Computed values

Task: estimate the r²SCAN result for the GaSc31Se32S16 (131) surface [C2/m, no. 12].
Answer: surface energy 0.5 J/m2

Task: estimate the r²SCAN result for the Al3Sr2O6 (310) surface [I-43m, no. 217] (remark: may be polar).
Answer: surface energy 1.2 J/m2

Task: estimate the r²SCAN result for TaTiLaO6 [P312, no. 149].
Answer: density 6.32 g/cm³, energy above competing phases 21 meV/atom and cohesive energy 7.19 eV/atom

Q: What does r²SCAN give for AgAc2PO2 [P6_3/mmc, no. 194]?
A: The shear modulus is 48 GPa and the Young's modulus is 124 GPa.

Q: What does r²SCAN give for InNi12Zr3 [P-4m2, no. 115] (remark: the magnetic order is undecided)?
A: The largest atomic moment is 0.11 μB, the magnetisation is 0.04 T, the size of the spin polarisation at Fermi level is 9 % and the lead of parallel spins over the best other order is 0.0 meV per magnetic atom.

Q: What does r²SCAN give for MgSe [Cmcm]?
A: The density is 3.98 g/cm³, the energy above competing phases is 52 meV/atom and the cohesive energy is 3.54 eV/atom.
Measurements on MgSe (phase not stated) find a cohesive energy of 662 kJ/mol (heats of formation). Measurements on MgSe (rock salt, Fm-3m) find a density of 4.2 g/cm³.

Task: estimate the r2SCAN+rVV10 result for Hg4MgSeS4 [I-4, no. 82].
Answer: volume 26 Å³/atom

Q: What does r2SCAN+rVV10 give for the (010) surface of CuInHfS3 [Cmcm]?
A: The surface energy is 0.3 J/m2.

Task: estimate the r2SCAN+rVV10 result for Mg4ZnSe5 [R3m].
Answer: density 3.66 g/cm³, energy above competing phases 30 meV/atom and cohesive energy 3.56 eV/atom

Task: estimate the r²SCAN result for Co3Ni2Li5O10 [P-1, no. 2].
Answer: shear modulus 81 GPa and Young's modulus 207 GPa

Q: What does r2SCAN+rVV10 give for NbMoTe3I [C2/m]?
A: The formation energy is -0.5 eV/atom.

Task: estimate the HSE result for Ti3AlNdPb3O12 [R3c, no. 161] (remark: 4f levels left out).
Answer: computed band gap with spin-orbit coupling 2.89 eV

Task: estimate the r²SCAN result for the MoScBaKO6 (210) surface [P4_2/mmc, no. 131].
Answer: surface energy 1.1 J/m2

Task: estimate the r²SCAN result for the (10-12) surface of Er2RhSi3 [P63/mmc].
Answer: work function 3.4 eV

Q: What does GGA-PBEsol give for ZnTeO4 [P2/c, no. 13]?
A: The net magnetic moment is 0.0 μB/atom.

Q: What does r²SCAN give for CaPoO3 [R-3, no. 148]?
A: The formation energy is -2.0 eV/atom.